Crystal	Space group	Case	Theory	Photon energy of the first bright exciton (counted from HSE06's gap) [eV]
scandium aluminate perovskite	-	gap: HSE06	the Bethe-Salpeter equation (on r2SCAN's bands, from HSE06's gap)	5.97
α-thorium(IV) chloride	-	gap: HSE06	the Bethe-Salpeter equation (on r2SCAN's bands, from HSE06's gap)	4.49
TlCdCl3	Cmcm	gap: HSE06	the Bethe-Salpeter equation (on r2SCAN's bands, from HSE06's gap)	4.01